Computed values

Within r2SCAN, a regular Si-Si bond with added H and OH near the interface of SiO2 on Si0.75Ge0.25(001) strained to Si (1.6 Å into the Si0.75Ge0.25 from interface 1) (remark: one site in one model; a lower structure may be missing; its depth differs with its charge; not checked against measurements) is found to have a passivation reaction energy (negative if exothermic) exchanging atoms with H2 molecules and O2 molecules (Fermi level at mid-gap of Si0.75Ge0.25) of -2.81 eV and a passivation reaction energy (negative if exothermic) from H2O (Fermi level at mid-gap of Si0.75Ge0.25) of -0.33 eV.